DFT (r2SCAN) run on YbBr2 (space group No. 61), (1 1 1) surface plane finished: surface energy = 0.26 J m-2
DFT (r2SCAN) run on chalcopyrite-type CuPN2, (1 0 2) surface plane finished: surface energy = 1.65 J m-2
DFT (r2SCAN) run on AlCo2Sc2 (space group No. 71), (1 1 2) surface plane finished: surface energy = 1.63 J m-2
r2SCAN+rVV10 run on MnGe2Se4 (space group No. 11), (1 0 2) surface plane (remark: perhaps lowered by a distortion) finished: surface energy = 0.27 J m-2
DFT (r2SCAN) run on Zn7Mg2 (space group No. 166), (10-11) surface plane (remark: perhaps lowered by a distortion) finished: surface energy = 0.92 J m-2
DFT (r2SCAN) run on Mg2TeS (space group No. 122), (1 1 0) surface plane finished: surface energy = 0.49 J m-2
DFT-PBEsol run on L21 InTiNi2, (3 1 1) surface plane, without spin polarization finished: surface energy = 2.06 J m-2
r2SCAN+rVV10 run on Tl2ThTe3 (space group P21/m), (001) surface finished: surface energy = 0.23 J m-2
r2SCAN+rVV10 run on InPb2I5 (space group No. 140), (1 1 2) surface plane finished: surface energy = 0.24 J m-2
DFT-PBEsol run on L12 Ir3V, (2 1 1) surface plane finished: surface energy = 3.44 J m-2
r2SCAN+rVV10 run on Cu3Y7Te12 (space group No. 1), (0 0 1) surface plane finished: surface energy = 0.30 J m-2
DFT (r2SCAN) run on Zr3Hf (space group No. 191), (20-21) surface plane finished: surface energy = 1.91 J m-2